Calculated properties

Crystal  Space group  System  Theory  Result
LaRu2Ga2C  P4/mmm  99Ru Mössbauer spectrum  r2SCAN  δ_IS (Ru, rel. to Ru metal) -0.39 mm/s; Mössbauer quadrupole coupling of ruthenium 0.32 mm/s; V_zz(Ru) 4.16 ×10²¹ V/m²; asymmetry parameter of the electric field gradient at Ru 0.04
Rb4MgU3O12  Im-3m  -  HSE06  calculated band gap with SOC 3.19 eV
Tl₂HgSnTe₄  I4̄2m, No. 121  -  r2SCAN+rVV10  DOS-weighted average of E − E_VBM over occupied Sn 5s states -8.05 eV; per-atom electron population of the occupied Sn(5p) states 2.2; per-atom electron population of the occupied Te(5s) states 1.8; DOS-weighted average of E − E_VBM over occupied Te 5s states -10.92 eV; per-atom electron population of the occupied Te(5p) states 4.4; DOS-weighted average of E − E_VBM over occupied Te 5p states -2.24 eV
ZnTi(SO₄)₃  R3c, No. 161  -  r2SCAN  calculated energy band gap 2.86 eV
Sn₂GeS₄  P2₁/m, No. 11  -  r2SCAN+rVV10  energy above the hull (EAH) 56 meV atom⁻¹; cohesion energy 3.75 eV/atom; density ρ 4.22 g/cm3; formation energy with SOC -0.410 eV/atom
AmMo(PO₄)₂  C2/m, No. 12  -  r2SCAN+U shifted to the HSE06 gap  static index of refraction (electronic only) 1.83; high-frequency dielectric constant 3.33; optical constant n at 589 nm 1.97; birefringence Δn at long wavelengths 0.081; Δn at 589 nm 0.422; direct absorption edge (α = 1 μm⁻¹) 2.12 eV
La₂MnCrO₆  P1̄, No. 2  -  r2SCAN+U  largest sphere-integrated spin magnetic moment 3.28 Bohr magnetons
Sr3LaMn4O12  Im-3m  -  r2SCAN+U  minimum manganese–oxygen bond distance d_min 1.92 Å; minimum lanthanum–oxygen bond distance d_min 2.67 Å; minimum strontium–oxygen bond distance d_min 2.71 Å